At the hybrid DFT (HSE06) level, the (10-11) surface of Sc3MoO6 in R-3 (ending in half a plane of Mo over O, from the bulk band edges) shows an ionization energy of 4.70 eV. At the DFT (r2SCAN) level, the (0001) surface of Ba3Nb6Si4O26 in P-62m (ending in Ba3O3 over 6 O, from the bulk band edges) shows an ionization energy of 3.64 eV. According to hybrid DFT (HSE06), a (010)-oriented surface of MoTe₂O₇ in P2₁/c, monoclinic (O termination above O, Te, O and MoO, from the bulk band edges) has an ionization energy of 8.56 eV. At the r2SCAN+U level, a (110)-oriented surface of Sr₂TaMoO₆ in I4/m, tetragonal (Sr₂O₂ termination above O, from the bulk band edges) shows an ionization energy of 2.74 eV.